Calculated properties

bare WC(0001), ending in W, ordered monolayer of the amine C12H27N (R-NH2 → RNH2*, R = dodecyl) | rev-vdW-DF2 (remark: this kind of calculation missed its lab check) | surface density that minimises the energy per adsorbed molecule (3.9, 4.55 and 5.47 compared): 3.90 molecules/nm²
rutile (titanium dioxide), yttrium-on-titanium substitution (YTi), charge 0, spin 1/2, about C1 symmetry, nucleus: O with 3 Ti at 1.94 to 2.00 Å, 2.76 Å from the atom with the most spin | HSE | ¹⁷O Fermi contact term: -5.10 MHz | electron–nuclear dipolar coupling constant T for ¹⁷O (A∥ = A_iso + 2T): -3.79 MHz | Voronoi atomic spin population ρ: 0.020 electrons | l = 0 projected spin population in the atom's PAW sphere: 0.001 electrons | site-projected net spin of p character (PAW sphere): 0.018 electrons
α-cristobalite SiO2(101) with a single-silanol surface concentration of 4.9 × 10¹⁴ cm⁻², reaction O-H* + AsCl3 → O-AsCl2* + HCl (first ligand exchange), 1.63 nm² cell | r2SCAN+rVV10 | highest occupied level of the slab relative to the vacuum level after the reaction and removal of any gaseous product: -7.87 eV | E_LUMO − E_vac of the slab after reaction, with any gaseous byproduct removed: -2.49 eV | reaction-induced change in the cell's outward surface dipole, with any gaseous byproduct removed, relative to the surface before the step: 0.22 e Å
SiO2 on the polar faces of GaN, N vacancy (charge +3; 3.9 Å into the GaN from the interface at the Ga face (0001) of GaN; nearest its centre are Ga at 2.4 Å, Ga at 2.4 Å and Ga at 2.5 Å) in a stack | PBEsol on HSE06 geometries (remark: atoms' shifts narrowly missed their lab check; one small model of the interface; an unsure alignment) | mean defect-induced initial-state ΔEB(N 1s) over 4 atoms 3.2 Å from the defect's centre (2nd highest of 3 groups there): 1.32 eV | defect-induced N 1s XPS binding energy shift in the initial-state approximation for the one atom of the highest-valued of 3 types located 3.2 Å from the center of the defect: 1.45 eV | initial-state shift in the 2p binding energy of one gallium atom caused by the defect centered 3.2 Å away: 1.37 eV | defect-induced N 1s XPS binding energy shift in the initial-state approximation, averaged over 2 atoms located 3.3 Å from the center of the defect: 1.20 eV | initial-state shift in the 1s binding energy of one nitrogen atom caused by the defect centered 3.4 Å away: 1.40 eV
orthorhombic B4 Ta3 (Immm) | r²SCAN (remark: not checked against measurements) | SF, summed over both spins: 28.8 Å⁻² | Fermi velocity averaged over the Fermi surface: 8.12 ×10⁵ m/s | DOS at EF: 0.242 states/(eV atom)
gas-phase addition of HF to WOCl4 to form W(OH)Cl4F | transition-state theory with Eckart tunneling on r2SCAN-D4//ωB97X-D3(BJ) (remark: not checked against measurements; may be far slower at low pressure) | log₁₀[k∞(100 °C)/(cm³ molec⁻¹ s⁻¹)]: -20.7 | log₁₀[k∞(200 °C)/(cm³ molec⁻¹ s⁻¹)]: -19.1 | log₁₀[k∞(300 °C)/(cm³ molec⁻¹ s⁻¹)]: -18.1 | log₁₀[k∞(400 °C)/(cm³ molec⁻¹ s⁻¹)]: -17.3
cubic ZnS (zinc sulfide) (F-43m), in shear on (111) along [11-2], other stresses relaxed | r²SCAN | elastic strain energy per atom at a shear strain of 42%: 183.5 meV/atom | elastic strain energy per atom at a shear strain of 45.5%: 208.0 meV/atom | elastic strain energy per atom at a shear strain of 49%: 232.8 meV/atom | elastic strain energy per atom at a shear strain of 52.5%: 257.4 meV/atom | elastic strain energy per atom at a shear strain of 56%: 281.3 meV/atom | elastic strain energy per atom at a shear strain of 59.5%: 303.1 meV/atom
WN (Pm-3m), interstitial Br, Br takes a site of N and pushes that atom out, under 1 bar of Br2, if no compound forms | PBEsol on rescaled r2SCAN geometries (remark: not checked against measurements; the lowest interstitial has a host atom off its site, which may take a high barrier to reach; in the undisturbed crystal it would dissolve less, bind to vacancies much more strongly and perhaps move faster; the small cell strains the interstitial, raising its energy) | log10 of the bromine solubility (atoms per host atom) at 100 °C: -70.1 | log10 of the bromine solubility (atoms per host atom) at 400 °C: -40.7 | log10 of the bromine solubility (atoms per host atom) at 800 °C: -27.0
cubic indium oxide, cadmium-on-indium substitution (CdIn), C2-symmetric In site, charge -1, no free-carrier scattering, 1e20 defects/cm³ | HSE06 (partly with r2SCAN force constants) + T-matrix and Boltzmann transport (remark: the same calculation in r2SCAN missed its lab check on dopants that give free carriers; the defect's scattering is probably a little low) | average phonon-defect scattering rate at 0.5 THz: 0.0040 ns⁻¹ | average phonon-defect scattering rate at 1 THz: 0.065 ns⁻¹ | average phonon-defect scattering rate at 1.5 THz: 0.40 ns⁻¹ | average phonon-defect scattering rate at 2 THz: 1.9 ns⁻¹ | average phonon-defect scattering rate at 3 THz: 21 ns⁻¹ | average phonon-defect scattering rate at 4 THz: 23 ns⁻¹
the gas-phase oxidative addition MoHCp(CO)2 + Si2H6 → MoH(SiH3)2Cp(CO)2 | transition-state theory with Eckart tunneling on PBE0-D3(BJ)//ωB97X-D3(BJ) (remark: the same calculation in ωB97M-V missed its lab check on rates; overstated, as the saddle lies below the reactants; may be far slower at low pressure) | log₁₀[k∞(100 °C)/(cm³ molec⁻¹ s⁻¹)]: -9.7 | log₁₀[k∞(200 °C)/(cm³ molec⁻¹ s⁻¹)]: -10.6 | log₁₀[k∞(300 °C)/(cm³ molec⁻¹ s⁻¹)]: -11.3 | log₁₀[k∞(400 °C)/(cm³ molec⁻¹ s⁻¹)]: -11.8
alpha-Ti (P63/mmc), Rh on Ti's site | RPBE (remark: the same calculation in PBEsol missed its lab check) | lowest principal value of the force dipole tensor (positive when it dilates the crystal): -4.3 eV | median of the three elastic dipole tensor eigenvalues (positive when the crystal tends to expand): -3.4 eV | elastic dipole tensor, max. principal value (> 0 for expansion): -3.4 eV
amorphous Si3N4 with 4.3 NH2 and 4.3 NH per nm², etch step (*N)2(*NH)Si(NH2) + HF(g) → (*N)(*NH)SiF(NH2) + *NH (HF breaking the Si-N back bond (to *N), with a neighbouring group of the surface as the proton's relay), at the Si that starts bonded to N at 1.71, N at 1.71, N at 1.81 and N at 1.85 Å, whose 1.85 Å bond breaks, 1.16 nm² cell | RPBE//r2SCAN+rVV10 (remark: not checked against measurements; one patch of a glass that a learned potential made; one site of one small amorphous model; the surface is metastable, as it has a lower form) | reaction energy from separated reactants to product at the most favorable site found: -1.76 eV
monoclinic hafnium oxide (P21/c), copper interstitial (Cu_i), charge +1 | GGA-PBEsol | d(Cu–O) to the closest O atom: 1.89 Å | radial force constant of the shortest Cu–O pair: 10.5 eV/Å² | 2nd shortest Cu-O interatomic distance around Cu: 1.95 Å | Cu–O stretching force constant for the 2nd nearest O atom: 6.7 eV/Å² | Cu–O distance (3rd nearest O atom): 1.97 Å | spring constant for stretching between copper and the 3rd closest oxygen atom: 6.9 eV/Å²
bare W(110), N atom (in C4H12N2Ti; bonded to 2 C and Ti, and to W of the surface) of the adsorbed product of the step Ti(NMe2)3* → Ti(NMe2)2* + NMe2* (earlier: Ti(NMe2)4 dissociates at its bond to NMe2), coverage 0.88 per nm² | RPBE ΔSCF on r2SCAN+rVV10 geometries (remark: not checked against measurements; the product may have lower forms) | N 1s binding energy shift with respect to N bound to 2 C and one Ti in gas-phase TDMAT (work function of the adsorbate-free surface added): 0.42 eV
[Ce(C4H5O6)(H2O)6]2+ = [Ce(C4H4O6)(H2O)6]+ + H+ (aqueous), ligand, in any protonation state: L-tartrate | r2SCAN-D4/SMD//B3LYP-D4 with 12 explicit outer waters (remark: the same calculation in ωB97M-V/SMD missed its lab check; the method's mean absolute error on like measurements is 2.6 log units; Ce's f orbital was held fixed, which can move it by several kJ/mol) | acidity constant pK_a at 25 °C: 2.9
In-Ga-Zn oxide (amorphous, 3:2:1 metal atomic ratio), In atom (bonded to 6 O; 2.74 Å from the defect) at interstitial H (charge +1; as a hydroxyl; nearest metals Ga at 2.5 Å, In at 2.6 Å, Ga at 2.6 Å, In at 2.7 Å and In at 2.8 Å) | r²SCAN (remark: not checked against measurements; a learned potential made the glass; without the cell's charged background, about 0.2 eV higher per unit of positive charge; with the core hole its sign may differ) | initial-state In 1s core-level binding energy shift relative to the In average in the defect-free film: -0.07 eV | In 1s BE shift (initial state only, same atom, defective minus pristine): 0.12 eV
AlEt3 adsorbed on fluorinated rutile SnO2(110), with 4.7 terminal F and 4.7 bridging F per nm², coverage 0.78 per nm², reacted: its Al on 2 F, rearranged, and in the adsorbate 1 Al-C bond opened and 1 C-C bond formed | r2SCAN+rVV10 (remark: electrons probably enter the slab's conduction band, so it's sensitive to the cell and method) | shortest Al-F bond length between adsorbate and surface: 1.71 Å
BAs (F-43m), in shear on (110) along [001], other stresses relaxed | r²SCAN | G (small strain): 157 GPa
one Mg atom on suspended single-layer 1H-WSe2 with two adjacent Se2 double vacancies, each an empty column | RPBE on r2SCAN+rVV10 geometries (remark: not checked against measurements; a trap on the path costs more to leave; leaving the opening costs more) | permeation barrier across the sheet, referenced to the landing site: 1.57 eV
cubic BN (boron nitride) (F-43m), zinc interstitial (Zn_i), in the growth that favours it most, with chemical potentials relative to the elements of 0 eV for Zn | r2SCAN with HSE06 band edges (remark: a lower state may be missing; the guest may have taken a host atom's site; not converged with the cell's size; not checked against measurements) | defect formation energy at mid-gap: 14.23 eV
Nb on Ni's site in amorphous Ni50Ta50, mean over sites | r²SCAN (remark: not checked against measurements; a learned potential made the glass; only 2 sites gave a value; sites were chosen for an easy hop of the host's atom) | energy gained on bringing a Ni vacancy from far away to a neighbouring site: 0.30 eV
Sr and Ti co-doped wurtzite GaN (4.17% and 4.17% of cation sites, respectively), stress-free, one quasi-random Ga44Sr2Ti2N48 cell, uniform polarization reversal through the layered hexagonal structure | r2SCAN+rVV10 | transition-state cell volume normalised by the number of cation sites: 22.81 Å^3 | c/a at the transition state: 1.404 | calculated bandgap (at the transition state): 1.82 eV
In-Ga-Zn oxide (amorphous, 1:4:1 metal atomic ratio), O atom (bonded to 2 Ga and 1 Zn; 2.85 Å from the defect) at an O vacancy (charge +2; the missing O was bonded to 2 Ga and 1 Zn; nearest metals Ga at 2.0 Å, Ga at 2.3 Å, Ga at 2.6 Å, Zn at 2.7 Å and In at 3.4 Å) | r²SCAN (remark: not checked against measurements; a learned potential made the glass; includes a lasting rearrangement of the glass; without the cell's charged background, about 0.2 eV higher per unit of positive charge; with the core hole its sign may differ) | initial-state O 1s core-level binding energy shift relative to the O average in the defect-free film: 0.19 eV | O 1s BE shift (initial state only, same atom, defective minus pristine): 0.44 eV
the reaction (CH3)2NNH2* → CH3N(CH2)NH2* + H* on Ru(0001) precovered with 1.3 dmpd per nm², 1.59 nm² cell, dmpd: 2,4-dimethylpentadienyl | optB88-vdW//rev-vdW-DF2 (remark: the same calculation in rev-vdW-DF2 missed its lab check on clean surfaces' barriers) | activation energy from the adsorbed reactant: 0.77 eV
near-interface V_C at SiO2/4H-SiC(1-100), 3.8 Å into the 4H-SiC from interface 2, at a site bonded to 4 Si | HSE (remark: one site in one model; this method missed its lab check) | thermodynamic charge-state transition energy (+2/+1) measured from the valence band top of 4H-SiC: 1.40 eV | +2/+1 ionization level below the CBM of 4H-SiC: 1.74 eV | Et − Ev (+2/+1), a-SiO2: 3.89 eV | E_CBM(a-SiO2) − ε(+2/+1): 3.58 eV | thermodynamic charge-state transition energy (+1/0) measured from the valence band top of 4H-SiC: 1.54 eV | +1/0 ionization level below the CBM of 4H-SiC: 1.60 eV
product complex of the gas-phase ligand exchange Ta((CH3)3CN)(N(CH3)2)3 + AlH(CH3)2 → TaH((CH3)3CN)(N(CH3)2)2 + Al(N(CH3)2)(CH3)2, singlet | PW6B95-D3(BJ)//ωB97X-D3(BJ) (remark: not checked against measurements) | H_rel (298 K, separated reactants as zero): -185.4 kJ/mol
zinc-blende GaP (F-43m), interstitial Pt | HSE (remark: a lower state may be missing; a further charge may be stable; a charge may not be stable; this method missed its lab check) | most positive stable charge state: 2 e
a-InGaZnO4 (6.9 OH/nm²), band of the Zn-O stretch of O bonded to two Ga and two Zn (mixed with the Zn-C stretch of CH2 bonded to C and Zn; one mode per cell) at the reacting site after the step O-H* + ZnEt2 → O-ZnEt* + C2H6, 1.2 nm² cell | GGA-PBEsol (remark: such values missed their lab check in r2SCAN+rVV10; one small patch, and a learned potential made the glass; the product may have lower forms) | harmonic frequency ω: 561 cm^-1
orthorhombic Ni2Si (dinickel silicide) (Pnma), vacancy-assisted tungsten migration, on Ni's site, paired with a vacancy of Ni, axes b < a < c | r²SCAN | Bader charge on W at the saddle point: 0.43 e | W magnetic moment at the saddle point: 0 μB | relaxation volume ΔV_rel at the transition state: 7.8 Å^3 | minimum W-Si distance at the transition state: 2.41 Å | minimum W-Ni distance at the transition state: 2.59 Å
LaCl3(10-10) surface, reaction La(C2H5)2* + Cl* + C2H6(g) → La(C2H5)3* + HCl(g) at a top La atom (originally bonded to 8 Cl), 1.96 nm² cell | RPBE//r2SCAN+rVV10 (remark: not checked against measurements) | reaction energy of the ligand uptake step: 3.29 eV
gas-phase addition Mo((CH3)3CN)2Cl2 + SiH4 → Mo((CH3)3CNH)((CH3)3CN)(SiH3)Cl2 | PW6B95-D3(BJ)//ωB97X-D3(BJ) (remark: not checked against measurements) | ΔH of reaction at 298 K: -13.4 kJ/mol
fluorinated β-Ga2O3(010) with 11.6 F/nm², reaction Ga* + 3 F* + 3 Hdmae(g) → Ga vacancy + Ga(dmae)3(g) + 3 HF(g) (dmae = 2-dimethylaminoethoxide) at a top Ga atom (originally bonded to 3 F and 2 O), 1.37 nm² cell | RPBE//r2SCAN+rVV10 (remark: r2SCAN+rVV10 missed its lab check on which materials etch; the surface is metastable, as it has a lower form) | overall ΔE per removed atom: 2.73 eV